Calculations on Fe2Si2Th (space group I4/mmm, #139) with r2SCAN yield an avg. Bader vol. (Th) of 21.1 Å³, an avg. Bader vol. (Fe) of 13.3 Å³ and an avg. Bader vol. (Si) of 17.2 Å³.
Calculations on Bi3O7Ta (space group C2221, #20) with r2SCAN yield an avg. Bader vol. (Bi) of 18.2 Å³, an avg. Bader vol. (Ta) of 9.2 Å³ and an avg. Bader vol. (O) of 14.3 Å³.